| crystal | symmetry | system | method | remark | result |
|---|---|---|---|---|---|
| AsInSZn | R3m | - | DFT (r2SCAN) | - | volume 24.3 Å³ per atom |
| AlLa3S | Pm-3m | - | DFT-LDA | - | DOS within ~0.2 eV of E_F 0.677 states/eV per atom |
| zinc metavanadate (ZnV2O6) | Amm2 | - | LDA+U | doubtful | hole effective mass m_h* harmonically averaged over directions 1.702 m₀ |
| GaAl3As3Sb | P3m1 | +1.2% biaxial strain in the (0001) plane | hybrid DFT (HSE06) | without LO-TO splitting | highest-frequency Γ mode without LO–TO splitting 374 cm^-1 |
| caesium selenide (Cs2Se) | Fm-3m | - | r²SCAN+D3(BJ) | - | volume 49.1 Å³ per atom |
| Ga3Ge4Zn | Imm2 | - | hybrid DFT (HSE06) | doubtful: it includes the strain energy of another functional's geometry | E_form 0.27 eV atom⁻¹ |
| Cl8HfZr3 | R3m | - | rVV10 | - | electron band mass 0.72 m₀ |
| Hf3Pt2SSe9 | P3m1 | -1% uniaxial strain along [1-100] | hybrid DFT (HSE06) | - | calculated bandgap 0.73 eV |